At the r2SCAN+U+rVV10 level, MgMn5FeO12 in P1 shows a net magnetization of 0.58 Bohr magnetons per atom. At the r2SCAN meta-GGA level, V10Ge6C in P-31m shows a net magnetization of 0.07 Bohr magnetons per atom. According to r2SCAN+U, Na2AgNiF6 in P21/c has a net magnetization of 0.10 Bohr magnetons per atom. At the r2SCAN+U level, Cu6IrO8Cl in Fm-3m shows a net magnetization of 0.00 Bohr magnetons per atom. At the r2SCAN meta-GGA level, CuUO4 in P21/c shows a net magnetization of 0.00 Bohr magnetons per atom. At the r2SCAN+rVV10 level, Tl3Ba2NpS6 in C2/m shows a net magnetization of 0.00 Bohr magnetons per atom. According to r2SCAN+U, K2CoSnO4 in I-4 has a net magnetization of 0.38 Bohr magnetons per atom. At the r2SCAN meta-GGA level, AcCuO3 in Pm-3m shows a net magnetization of 0.00 Bohr magnetons per atom.